Calculated properties

| Compound | System | Theory | Remark | log10 of the reaction rate per free site (s⁻¹) from the gas at 1 Torr and 25 °C | log10 of the reaction rate per free site (s⁻¹) from the gas at 1 Torr and 250 °C | log10 of the reaction rate per free site (s⁻¹) from the gas at 1 Torr and 600 °C |
|---|---|---|---|---|---|---|
| Si(111), with one F on each top Si atom | etch step (*Si)3Si• + SF4(g) → (*Si)3SiF + SF3(g) (the dangling bond taking F from SF4), 1.15 nm² cell | transition-state theory on RPBE//r²SCAN+rVV10 | r2SCAN+rVV10 missed its lab check on barriers; semilocal DFT tends to lower or remove radicals' barriers | -3.8 | -1.3 | 0.2 |